DFT results

An H atom (neighbours Ga at 1.55 Å (which has 3 O); nearest O at 2.48 and 2.65 Å) at an O vacancy holding two H (charge 0; as two H on metals; the missing O was bonded to 2 Ga; nearest metals Ga at 1.7 Å, Ga at 1.9 Å, Ga at 2.6 Å, In at 3.4 Å and In at 3.5 Å) in a-InGaO (In:Ga = 1:2) was studied in HSE06 on r2SCAN geometries (remark: such values missed their lab check, which had only other elements; a learned potential made the glass; includes a lasting rearrangement of the glass), where its C_Q(²H) equals 0.083 MHz and its EFG asymmetry parameter η equals 0.10.
An H atom (neighbours In at 1.81 Å (which has 4 O), In at 2.23 Å (5 O); nearest O at 2.47 and 2.49 Å) at interstitial H (charge -1; as H on metal; nearest metals In at 1.8 Å, In at 2.2 Å, In at 2.5 Å, Ga at 3.0 Å and Ga at 3.2 Å) in amorphous In-Ga oxide (In:Ga = 1:1) was studied in r2SCAN meta-GGA (remark: such values missed their lab check, which had only other elements; a learned potential made the glass; usually not the lowest form at this charge), where its C_Q(²H) equals 0.041 MHz and its EFG asymmetry parameter η equals 0.36.
Within LAK on r2SCAN geometries, an H atom (neighbours Zn at 1.69 Å (which has 3 O), Zn at 1.72 Å (3 O); nearest O at 2.60 and 2.84 Å) at an O vacancy holding one H (charge +1; as H on metal; the missing O was bonded to 1 Ga and 3 Zn; nearest metals Zn at 1.8 Å, Zn at 1.8 Å, Zn at 2.2 Å, Ga at 2.7 Å and Zn at 3.3 Å) in amorphous InGaZnO_x (In/Ga/Zn molar ratio 1/1/2) (remark: such values missed their lab check, which had only other elements; a learned potential made the glass) is found to have a C_Q(²H) of 0.056 MHz and an EFG asymmetry parameter η of 0.40.
Within r2SCAN meta-GGA, an H atom (of a hydroxyl; nearest O at 0.976 and 1.93 Å; its O has Zn at 2.00 Å (which has 4 O), Zn at 2.08 Å (5 O), In at 2.30 Å (6 O)) at interstitial H (charge -1; as a hydroxyl; nearest metals Zn at 2.4 Å, Zn at 2.5 Å, In at 2.7 Å, In at 2.8 Å and In at 3.0 Å) in amorphous In-Zn oxide (In:Zn = 2:1) (remark: such values missed their lab check, which had only other elements; a learned potential made the glass; metals trap two of the electrons, and in HSE06 such forms are almost never as stable as charge +1; includes a lasting rearrangement of the glass) is found to have a C_Q(²H) of 0.259 MHz and an EFG asymmetry parameter η of 0.03.
Within LAK on r2SCAN geometries, an H atom (neighbours In at 1.84 Å (which has 4 O), In at 2.10 Å (5 O); nearest O at 2.47 and 2.63 Å; H at 2.12 Å) at an O vacancy holding two H (charge 0; as two H on metals; the missing O was bonded to 3 In and 1 Zn; nearest metals Zn at 2.3 Å, In at 2.3 Å, In at 2.4 Å, In at 2.5 Å and In at 3.0 Å) in amorphous InGaZnO_x (In/Ga/Zn molar ratio 1/3/6) (remark: such values missed their lab check, which had only other elements; a learned potential made the glass) is found to have a C_Q(²H) of 0.042 MHz and an EFG asymmetry parameter η of 0.63.
An H atom (neighbours In at 1.90 Å (which has 4 O), In at 2.10 Å (5 O); nearest O at 2.48 and 2.63 Å) at interstitial H (charge -1; as H on metal; nearest metals In at 1.9 Å, In at 2.1 Å, Ga at 2.8 Å, In at 3.0 Å and Ga at 3.0 Å) in amorphous InGaZnO_x (In/Ga/Zn molar ratio 1/4/1) was studied in HSE06 on r2SCAN geometries (remark: such values missed their lab check, which had only other elements; a learned potential made the glass; usually not the lowest form at this charge), where its C_Q(²H) equals 0.032 MHz and its EFG asymmetry parameter η equals 0.82.
An H atom (neighbours In at 1.83 Å (which has 5 O), In at 1.91 Å (5 O); nearest O at 2.45 and 2.56 Å) at interstitial H (charge -1; as H on metal; nearest metals In at 1.8 Å, In at 1.9 Å, Zn at 2.7 Å, Zn at 3.0 Å and In at 3.2 Å) in amorphous InGaZnO_x (In/Ga/Zn molar ratio 2/1/1) was studied in LAK on r2SCAN geometries (remark: such values missed their lab check, which had only other elements; a learned potential made the glass; usually not the lowest form at this charge), where its C_Q(²H) equals 0.058 MHz and its EFG asymmetry parameter η equals 0.39.
An H atom (of a hydroxyl; nearest O at 0.971 and 2.34 Å; its O has Zn at 2.06 Å (which has 4 O), Ga at 2.07 Å (6 O), In at 2.50 Å (4 O)) at interstitial H (charge -1; as a hydroxyl; nearest metals Ga at 2.4 Å, Zn at 2.5 Å, In at 2.6 Å, Zn at 2.8 Å and Zn at 2.8 Å) in amorphous In-Ga-Zn oxide (In:Ga:Zn = 1:3:2) was studied in HSE06 on r2SCAN geometries (remark: such values missed their lab check, which had only other elements; a learned potential made the glass; metals trap two of the electrons, and in HSE06 such forms are almost never as stable as charge +1), where its C_Q(²H) equals 0.289 MHz and its EFG asymmetry parameter η equals 0.03.
Within LAK on r2SCAN geometries, an H atom (neighbours Zn at 1.60 Å (which has 3 O), Zn at 1.92 Å (3 O); nearest O at 2.51 and 2.68 Å) at an O vacancy with one H 2.2 Å away (charge -1; as H on metal; the missing O was bonded to 1 Ga and 3 Zn; the metals nearest to the vacant site are Ga at 1.5 Å, Zn at 1.7 Å, Zn at 1.8 Å, Zn at 2.0 Å and Ga at 3.3 Å) in a-GaZnO (Ga:Zn = 1:1) (remark: such values missed their lab check, which had only other elements; a learned potential made the glass; metals trap two of the electrons) is found to have a C_Q(²H) of 0.051 MHz and an EFG asymmetry parameter η of 0.49.
An H atom (of a hydroxyl; nearest O at 0.989 and 1.80 Å; its O has Ga at 1.92 Å (which has 5 O), Ga at 1.95 Å (4 O)) at interstitial H (charge +1; as a hydroxyl; nearest metals Ga at 2.4 Å, Ga at 2.4 Å, Ga at 2.4 Å, Ga at 2.5 Å and Ga at 2.9 Å) in amorphous Ga-Zn oxide (Ga:Zn = 5:1) was studied in LAK on r2SCAN geometries (remark: such values missed their lab check, which had only other elements; a learned potential made the glass), where its C_Q(²H) equals 0.215 MHz and its EFG asymmetry parameter η equals 0.12.
Within HSE06 on r2SCAN geometries, an H atom (neighbours Ga at 1.55 Å (which has 3 O), In at 2.03 Å (5 O); nearest O at 2.52 and 2.58 Å; H at 2.03 Å) at an O vacancy holding two H (charge 0; as two H on metals; the missing O was bonded to 1 In, 2 Ga and 1 Zn; nearest metals Ga at 2.0 Å, Ga at 2.2 Å, In at 2.3 Å, Zn at 2.8 Å and Ga at 3.4 Å) in amorphous InGaZnO_x (In/Ga/Zn molar ratio 2/3/1) (remark: such values missed their lab check, which had only other elements; a learned potential made the glass) is found to have a C_Q(²H) of 0.090 MHz and an EFG asymmetry parameter η of 0.19.
Within LAK on r2SCAN geometries, an H atom (neighbours Ga at 1.64 Å (which has 3 O), Zn at 1.94 Å (3 O); nearest O at 2.82 and 2.85 Å) at an O vacancy holding one H (charge +1; as H on metal; the missing O was bonded to 1 Ga and 3 Zn; nearest metals Ga at 1.8 Å, Zn at 2.0 Å, Zn at 2.3 Å, Zn at 3.1 Å and Ga at 3.4 Å) in a-GaZnO (Ga:Zn = 1:2) (remark: such values missed their lab check, which had only other elements; a learned potential made the glass; includes a lasting rearrangement of the glass) is found to have a C_Q(²H) of 0.067 MHz and an EFG asymmetry parameter η of 0.23.
Within LAK on r2SCAN geometries, an H atom (of a hydroxyl; nearest O at 1.002 and 1.71 Å; its O has In at 2.20 Å (which has 6 O), In at 2.21 Å (5 O)) at interstitial H (charge +1; as a hydroxyl; nearest metals In at 2.4 Å, In at 2.6 Å, Ga at 3.0 Å, In at 3.1 Å and In at 3.3 Å) in amorphous InGaZnO_x (In/Ga/Zn molar ratio 3/2/1) (remark: such values missed their lab check, which had only other elements; a learned potential made the glass) is found to have a C_Q(²H) of 0.189 MHz and an EFG asymmetry parameter η of 0.13.
An H atom (of a hydroxyl; nearest O at 0.967 and 2.69 Å; its O has Zn at 2.07 Å (which has 4 O), Zn at 2.07 Å (4 O), In at 2.26 Å (6 O)) at an O vacancy holding two H (charge +2; as one H on metal and a hydroxyl; the missing O was bonded to 4 In; nearest metals In at 2.1 Å, In at 2.3 Å, In at 2.3 Å, In at 2.6 Å and Ga at 3.5 Å) in amorphous InGaZnO_x (In/Ga/Zn molar ratio 3/1/2) was studied in HSE06 on r2SCAN geometries (remark: such values missed their lab check, which had only other elements; a learned potential made the glass), where its C_Q(²H) equals 0.305 MHz and its EFG asymmetry parameter η equals 0.02.
An H atom (neighbours In at 1.85 Å (which has 4 O), In at 2.27 Å (5 O), In at 2.28 Å (5 O); nearest O at 2.65 and 2.78 Å) at an O vacancy holding one H (charge +1; as H on metal; the missing O was bonded to 4 In; nearest metals In at 1.9 Å, In at 2.3 Å, In at 2.6 Å, In at 2.8 Å and In at 3.3 Å) in a-InGaO (In:Ga = 3:1) was studied in HSE06 on r2SCAN geometries (remark: such values missed their lab check, which had only other elements; a learned potential made the glass), where its C_Q(²H) equals 0.035 MHz and its EFG asymmetry parameter η equals 0.32.
An H atom (neighbours In at 1.89 Å (which has 4 O), In at 1.98 Å (6 O); nearest O at 2.41 and 2.48 Å) at interstitial H (charge -1; as H on metal; nearest metals In at 1.9 Å, In at 2.0 Å, In at 2.9 Å, Zn at 3.1 Å and Zn at 3.4 Å) in a-InZnO (In:Zn = 5:1) was studied in HSE06 on r2SCAN geometries (remark: such values missed their lab check, which had only other elements; a learned potential made the glass; usually not the lowest form at this charge), where its C_Q(²H) equals 0.033 MHz and its EFG asymmetry parameter η equals 0.83.
An H atom (neighbours In at 1.68 Å (which has 4 O), Ga at 2.17 Å (3 O); nearest O at 2.46 and 2.49 Å) at an O vacancy holding one H (charge -1; as H on metal; the missing O was bonded to 1 In and 2 Ga; nearest metals Ga at 1.4 Å, Ga at 1.6 Å, In at 2.4 Å, Ga at 2.8 Å and Ga at 3.4 Å) in a-InGaO (In:Ga = 1:5) was studied in r2SCAN meta-GGA (remark: such values missed their lab check, which had only other elements; a learned potential made the glass; metals trap two of the electrons, and in HSE06 such forms are almost never as stable as charge +1), where its C_Q(²H) equals 0.075 MHz and its EFG asymmetry parameter η equals 0.17.
An H atom (of a hydroxyl; nearest O at 0.973 and 2.03 Å; its O has Ga at 1.87 Å (which has 4 O), Zn at 2.28 Å (3 O), In at 2.41 Å (6 O)) at interstitial H (charge -1; as a hydroxyl; nearest metals Zn at 2.2 Å, Ga at 2.2 Å, In at 2.7 Å, Zn at 2.8 Å and Ga at 3.1 Å) in amorphous In-Ga-Zn oxide (In:Ga:Zn = 1:2:1) was studied in HSE06 on r2SCAN geometries (remark: such values missed their lab check, which had only other elements; a learned potential made the glass; metals trap two of the electrons, and in HSE06 such forms are almost never as stable as charge +1), where its C_Q(²H) equals 0.277 MHz and its EFG asymmetry parameter η equals 0.04.
Within LAK on r2SCAN geometries, an H atom (of a hydroxyl; nearest O at 0.984 and 1.72 Å; its O has In at 2.12 Å (which has 6 O), In at 2.28 Å (5 O)) at interstitial H (charge -1; as a hydroxyl; nearest metals Ga at 2.4 Å, In at 2.5 Å, In at 2.6 Å, Ga at 2.9 Å and In at 3.1 Å) in amorphous InGaZnO_x (In/Ga/Zn molar ratio 3/1/1) (remark: such values missed their lab check, which had only other elements; a learned potential made the glass; it may ionize in a larger cell; metals trap two of the electrons, and in HSE06 such forms are almost never as stable as charge +1; includes a lasting rearrangement of the glass) is found to have a C_Q(²H) of 0.229 MHz and an EFG asymmetry parameter η of 0.11.
Within HSE06 on r2SCAN geometries, an H atom (neighbours Zn at 1.66 Å (which has 3 O), Zn at 1.69 Å (4 O); nearest O at 2.54 and 2.79 Å) at interstitial H (charge -1; as H on metal; nearest metals Zn at 1.7 Å, Zn at 1.7 Å, Zn at 2.6 Å, Zn at 2.7 Å and Zn at 3.0 Å) in amorphous InGaZnO_x (In/Ga/Zn molar ratio 2/1/3) (remark: such values missed their lab check, which had only other elements; a learned potential made the glass; usually not the lowest form at this charge; includes a lasting rearrangement of the glass) is found to have a C_Q(²H) of 0.058 MHz and an EFG asymmetry parameter η of 0.59.
Within HSE06 on r2SCAN geometries, an H atom (of a hydroxyl; nearest O at 0.979 and 2.06 Å; its O has Zn at 1.94 Å (which has 4 O), Zn at 2.03 Å (4 O), In at 2.49 Å (4 O)) at interstitial H (charge -1; as a hydroxyl; nearest metals Zn at 2.3 Å, Zn at 2.4 Å, In at 3.0 Å, Ga at 3.0 Å and In at 3.0 Å) in a-InGaZnO₄ (cooling rate 270 K/ps) (remark: such values missed their lab check, which had only other elements; a learned potential made the glass; metals trap two of the electrons, and in HSE06 such forms are almost never as stable as charge +1) is found to have a C_Q(²H) of 0.259 MHz and an EFG asymmetry parameter η of 0.02.
Within LAK on r2SCAN geometries, an H atom (neighbours Ga at 1.65 Å (which has 3 O), Ga at 1.79 Å (2 O); nearest O at 2.54 and 2.60 Å) at an O vacancy holding one H (charge -1; as H on metal; the missing O was bonded to 2 Ga and 1 Zn; nearest metals Ga at 1.4 Å, Zn at 1.8 Å, Ga at 2.2 Å, Ga at 3.1 Å and Ga at 3.2 Å) in amorphous Ga-Zn oxide (Ga:Zn = 2:1) (remark: such values missed their lab check, which had only other elements; a learned potential made the glass; metals trap two of the electrons) is found to have a C_Q(²H) of 0.061 MHz and an EFG asymmetry parameter η of 0.52.
Within r2SCAN meta-GGA, an H atom (of a hydroxyl; nearest O at 1.006 and 1.57 Å; its O has Zn at 1.97 Å (which has 4 O), Zn at 2.01 Å (4 O), Zn at 2.06 Å (4 O)) at interstitial H (charge +1; as a hydroxyl; nearest metals Zn at 2.2 Å, Zn at 2.3 Å, Zn at 2.4 Å, Zn at 2.5 Å and Zn at 2.6 Å) in a-InZnO (In:Zn = 1:5) (remark: such values missed their lab check, which had only other elements; a learned potential made the glass) is found to have a C_Q(²H) of 0.174 MHz and an EFG asymmetry parameter η of 0.07.